r²SCAN+U run on LiCo2O4 (space group Imma, No. 74) finished: atomic volume = 9.1 A^3/atom
rev-vdW-DF2 run on KIO4 (space group I41/a, No. 88) finished: calculated E_gap = 2.28 eV
GGA-PBE run on SmNiAs (space group P63/mmc, No. 194) (remark: 4f moments left out) finished: magnetic moment per atom = 0.00 Bohr magnetons per atom
r²SCAN run on Na2FeOsO6 (space group P21/c, No. 14) finished: calculated E_gap = 0.00 eV